crystal, symmetry, functional, result
(001)-oriented CsZn4As3 surface, P4/mmm, r2SCAN, ionisation energy 1.4 eV
Ba3CdO, I4/mcm, r2SCAN+rVV10, mean atomic volume 33 Å^3/atom
Sc3GaN, Pm-3m, r2SCAN, G 95 GPa; Young modulus 225 GPa
CaNdTe2, P4/nmm, r2SCAN+rVV10, density ρ 5.77 g/cc; formation energy with respect to competing phases -2 meV/atom; density of states at the Fermi energy 0.21 per eV per atom